Calculated properties

Calculations on gaseous Co(CO)(NO)(N2) (name: carbonyl(dinitrogen)(nitrosyl)cobalt) with G0W0@ωB97X-D3(BJ)//ωB97X-D3(BJ) (remark: not checked against measurements; spin-contaminated) yield a binding energy of occupied level 13 (counted from the highest, with levels of like energy grouped) of 16.0 eV, a binding energy of occupied level 14 (counted from the highest, with levels of like energy grouped) of 16.1 eV, a binding energy of occupied level 15 (counted from the highest, with levels of like energy grouped) of 16.7 eV, a binding energy of occupied level 16 (counted from the highest, with levels of like energy grouped) of 16.9 eV, a binding energy of occupied level 17 (counted from the highest, with levels of like energy grouped) of 17.4 eV and a binding energy of occupied level 18 (counted from the highest, with levels of like energy grouped) of 19.2 eV.
Calculations on gaseous GeCl3(StBu) (name: (tert-butanethiolato)trichlorogermane) with G0W0@ωB97X-D3(BJ)//ωB97X-D3(BJ) (remark: not checked against measurements) yield a binding energy of occupied level 13 (counted from the highest, with levels of like energy grouped) of 22.4 eV, a binding energy of occupied level 14 (counted from the highest, with levels of like energy grouped) of 22.9 eV, a binding energy of occupied level 15 (counted from the highest, with levels of like energy grouped) of 25.0 eV, a binding energy of occupied level 16 (counted from the highest, with levels of like energy grouped) of 26.2 eV and a binding energy of occupied level 17 (counted from the highest, with levels of like energy grouped) of 26.4 eV.
Calculations on gaseous P(CF3) (name: (trifluoromethyl)phosphorus) with G0W0@ωB97X-D3(BJ)//ωB97X-D3(BJ) (remark: not checked against measurements) yield a binding energy of occupied level 13 (counted from the highest, with levels of like energy grouped) of 24.0 eV, a binding energy of occupied level 14 (counted from the highest, with levels of like energy grouped) of 38.3 eV and a binding energy of occupied level 15 (counted from the highest, with levels of like energy grouped) of 40.9 eV.
Calculations on gaseous Zr(NMe2)4 (name: tetrakis(dimethylamido)zirconium (TDMAZ)) with G0W0@ωB97X-D3(BJ)//ωB97X-D3(BJ) (remark: not checked against measurements) yield a binding energy of occupied level 13 (counted from the highest, with levels of like energy grouped) of 26.7 eV and a binding energy of occupied level 14 (counted from the highest, with levels of like energy grouped) of 35.5 eV.
Calculations on gaseous NiCl2(PH3) (name: dichloro(phosphine)nickel) with G0W0@ωB97X-D3(BJ)//ωB97X-D3(BJ) (remark: not checked against measurements) yield a binding energy of occupied level 13 (counted from the highest, with levels of like energy grouped) of 12.8 eV, a binding energy of occupied level 14 (counted from the highest, with levels of like energy grouped) of 12.9 eV, a binding energy of occupied level 15 (counted from the highest, with levels of like energy grouped) of 13.1 eV, a binding energy of occupied level 16 (counted from the highest, with levels of like energy grouped) of 13.8 eV, a binding energy of occupied level 17 (counted from the highest, with levels of like energy grouped) of 13.9 eV and a binding energy of occupied level 18 (counted from the highest, with levels of like energy grouped) of 14.3 eV.
Calculations on gaseous FeCp(CO) (name: carbonyl(cyclopentadienyl)iron) with G0W0@ωB97X-D3(BJ)//ωB97X-D3(BJ) (remark: not checked against measurements) yield a binding energy of occupied level 13 (counted from the highest, with levels of like energy grouped) of 13.2 eV, a binding energy of occupied level 14 (counted from the highest, with levels of like energy grouped) of 13.3 eV, a binding energy of occupied level 15 (counted from the highest, with levels of like energy grouped) of 13.6 eV, a binding energy of occupied level 16 (counted from the highest, with levels of like energy grouped) of 13.8 eV, a binding energy of occupied level 17 (counted from the highest, with levels of like energy grouped) of 15.2 eV and a binding energy of occupied level 18 (counted from the highest, with levels of like energy grouped) of 15.4 eV.
Calculations on gaseous SiH2(NsBu2) (name: (di-sec-butylamido)dihydridosilicon) with G0W0@ωB97X-D3(BJ)//ωB97X-D3(BJ) (remark: not checked against measurements) yield a binding energy of occupied level 13 (counted from the highest, with levels of like energy grouped) of 13.3 eV, a binding energy of occupied level 14 (counted from the highest, with levels of like energy grouped) of 13.8 eV, a binding energy of occupied level 15 (counted from the highest, with levels of like energy grouped) of 14.3 eV, a binding energy of occupied level 16 (counted from the highest, with levels of like energy grouped) of 14.8 eV, a binding energy of occupied level 17 (counted from the highest, with levels of like energy grouped) of 15.2 eV and a binding energy of occupied level 18 (counted from the highest, with levels of like energy grouped) of 15.5 eV.
Calculations on gaseous Mo(C4H6)(CO) (name: (butadiene)(carbonyl)molybdenum) with G0W0@ωB97X-D3(BJ)//ωB97X-D3(BJ) (remark: not checked against measurements) yield a binding energy of occupied level 13 (counted from the highest, with levels of like energy grouped) of 17.3 eV, a binding energy of occupied level 14 (counted from the highest, with levels of like energy grouped) of 17.6 eV, a binding energy of occupied level 15 (counted from the highest, with levels of like energy grouped) of 20.5 eV, a binding energy of occupied level 16 (counted from the highest, with levels of like energy grouped) of 22.8 eV, a binding energy of occupied level 17 (counted from the highest, with levels of like energy grouped) of 25.2 eV and a binding energy of occupied level 18 (counted from the highest, with levels of like energy grouped) of 32.6 eV.